Within PBEsol, migration of O atoms through the bulk molybdenum lattice (remark: the same calculation in r2SCAN missed its lab check) is found to have a relative stability of substitutional O (energy above the lowest-energy O state there) of 0.21 eV and a ΔE(O_i) relative to the most stable O state there of 0.00 eV.